First-principles data

r2SCAN meta-GGA predicts that the complex formed by an yttrium-on-aluminum substitution and a zinc-on-aluminum substitution in sapphire (alumina) (charge -1, atom: Zn with 6 O at 1.91 to 2.24 Å, part of the defect) has a net Bader charge on Zn in the ground state of 1.34 e. G0W0@ωB97X-D3(BJ)//ωB97X-D3(BJ) gives gaseous Cu(acac)(CO) (name: (acetylacetonato)(carbonyl)copper) (remark: not checked against measurements) a binding energy of the occupied level numbered 7 from the HOMO, degenerate sets counted once of 10.8 eV, a binding energy of the occupied level numbered 8 from the HOMO, degenerate sets counted once of 10.9 eV, a binding energy of the occupied level numbered 9 from the HOMO, degenerate sets counted once of 12.3 eV, a binding energy of the occupied level numbered 10 from the HOMO, degenerate sets counted once of 12.9 eV, a binding energy of the occupied level numbered 11 from the HOMO, degenerate sets counted once of 13.5 eV and a binding energy of the occupied level numbered 12 from the HOMO, degenerate sets counted once of 13.7 eV. LAK on r²SCAN geometries predicts that an O atom (bonded to 1 Ga and 2 Zn; to 1 Ga and 3 Zn without the defect; 1.98 Å from the defect) at interstitial H (charge -1; as a hydroxyl; nearest metals Zn at 2.5 Å, Ga at 2.5 Å, Zn at 2.6 Å, Zn at 2.7 Å and Zn at 3.0 Å) in amorphous Ga-Zn oxide (Ga:Zn = 1:2) (remark: such values missed their lab check; a learned potential made the glass; metals trap two of the electrons, and in HSE06 such forms are almost never as stable as charge +1; includes a lasting rearrangement of the glass) has a ¹⁷O quadrupolar coupling constant C_Q of 4.24 MHz. r²SCAN+rVV10 predicts that a surface Ru atom (bonded to 9 Ru, and to Zn of the adsorbate; 1.2 Å below the adsorbate-free surface's top heavy atom) beside reacted ZnEt2 (split into C2H5Zn (on Ru) and C2H5 (on Ru)) on O(2×2)/Ru(0001) surface with hcp-site O at 1/4 ML coverage (adsorbate coverage of 0.57 per nm²) (remark: other products may be lower) has a minimum Ru–Ru bond length of 2.55 Å, a maximum Ru–Ru bond length of 2.72 Å and a length of the Ru-Zn bond to the adsorbed species of 2.69 Å. RPBE at r²SCAN's lattice gives the complex formed by an oxygen-on-arsenic substitution and an oxygen-on-arsenic substitution in cubic aluminum arsenide (q = +2, C2v) (remark: further local modes may be missing) an average distance between the other of the two defect O atoms and its 3 neighbouring Al atoms in a supercell of 64 lattice sites sampled at a single k-point of 1.935 Å and a mean O–Al distance (one O of the defect pair to 3 Al neighbours, 64-site cell, 1 k-point) of 1.935 Å. HSE06 hybrid DFT gives a manganese-on-silicon substitution in zinc-blende SiGe (an ordered alloy, charge -2, spin 5/2, about Td symmetry, nucleus: Ge with 3 Si at 2.37 Å and 1 Mn at 2.46 Å, 2.46 Å from the atom with the most spin, mean of 4 alike) a Voronoi spin population of the atom of 0.009 electrons, a Ns↑ − Ns↓ in the atom's PAW sphere of -0.009 electrons, a local p-channel spin population (PAW-sphere projection) of -0.025 electrons and an integrated d spin density inside the atomic PAW sphere of 0.010 electrons. r²SCAN on HSE06 geometries predicts that a mercury substitutional in cubic diamond (carbon) (charge -1, spin 1/2, about C3v symmetry, nucleus: C with 4 C at 1.52 to 1.54 Å, 3.67 Å from the atom with the most spin, mean of 3 alike) (remark: in a test radical the isotropic part was over 25% off the all-electron value) has a ¹³C Fermi contact term a of 7.41 MHz and a ¹³C anisotropic hyperfine parameter b (A∥ = a + 2b) of 1.28 MHz. harmonic transition-state theory on rev-vdW-DF2 gives the elementary step HCOOH* → HCOO* + H* on F-covered Mo(321) with 10.8 preadsorbed F atoms per nm² (lateral cell area: 1.11 nm²) (remark: this method missed its lab check on clean surfaces' barriers; any barrier to entering the layer is left out) a common logarithm of the reaction probability per surface collision from the gas phase at 300 °C, layer blocking not included of -3.5. HSE06 on r²SCAN geometries predicts that InAlP2 (P-4m2) with Be on 6.25% of the Al sites (6.8×10²⁰ cm⁻³) (ordered alloy, periodic array of neutral dopants, at the undoped r2SCAN lattice, no spin-orbit coupling) (remark: not checked against measurements) has a hole Fermi energy Ev − EF of the undoped host at equal hole density in the rigid-band approximation of 0.219 eV and a rigid-band density of states at the Fermi level of the undoped host at the same hole concentration of 6.5e+21 per eV per cm³. harmonic transition-state theory on rev-vdW-DF2 gives the reaction Ta(cyclo[CCHCHCHCH])(CO)4* → Ta(CO)4* + cyclo[CCHCHCHCH]* on N-terminated ε-TaN(10-11) (remark: this method missed its lab check on barriers) a log₁₀(k_−1/s⁻¹), reverse step, per site with θ = 1 for each reacting adsorbate, T = 300 °C of -2.8. rev-vdW-DF2 predicts that the reaction SiHCl3* → SiCl3* + H* on Co/Si-terminated CoSi(100) precovered with 20.5 Co per nm² (1.17 nm² cell) (remark: this method missed its lab check on clean surfaces' barriers; it may split as it lands; the path may rise further; only an estimate, as no saddle converged; further bonds break past the saddle) has an intrinsic activation energy of the surface step, from the adsorbed reactant of 0.33 eV. LAK on r²SCAN geometries predicts that an In atom (bonded to 6 O at 2.10 to 2.28 Å) in amorphous In-Zn oxide (In:Zn = 1:1) (defect-free, quenched sample 6) (remark: such values missed their lab check, which had only other elements; a learned potential made the glass) has a nuclear quadrupole interaction constant C_Q(¹¹⁵In) of 143 MHz. RPBE//rev-vdW-DF2 gives the reaction Al(N(CH3)2)3* → Al(N(CH3)2)2* + N(CH3)2* on Al-terminated RuAl(100) precovered with 14.9 Al per nm² (lateral cell area: 1.61 nm²) (remark: the surface itself rearranges; the layer is metastable) an intrinsic activation energy of the surface step, from the adsorbed reactant of 0.83 eV. harmonic transition-state theory on r²SCAN+rVV10//rev-vdW-DF2 gives cleavage of oxygen from surface-bound CH2C(O)CHC, with CH2CCHC and O both staying adsorbed, on Ni2Al3(10-11) terminated by aluminum (remark: the same calculation in rev-vdW-DF2 missed its lab check on barriers) a log10 kf(200 °C) in s⁻¹ of -1.2, a log10 kf(300 °C) in s⁻¹ of 1.4, a log10 kf(400 °C) in s⁻¹ of 3.3 and a log₁₀(k_−1/s⁻¹), reverse step, per site with θ = 1 for each reacting adsorbate, T = 300 °C of -4.6. DFT (PBEsol) gives the solute Ge on the (111) surface of cubic copper (Fm-3m) (substitutional Ge on a first-layer Cu site at the base of the {100}-microfaceted (A) step of unreconstructed (557), terrace width 12.4 Å, Ge spacing 7.6 Å along the step) (remark: converged only to about 0.04 eV) a work function minus that of the bare surface of 0.05 eV. DD-PBE0 gives diffusion of the pair of substitutional Al and a vacancy on Hf sites along the (100) twin boundary in monoclinic HfO2 (defect charge state -5) (remark: the same calculation in r2SCAN missed its lab check; no finite-size charge correction) a [010] migration barrier of 3.55 eV, a [001] migration barrier of 3.14 eV and a minimum migration barrier over directions, relative to the bulk value of -0.12 eV.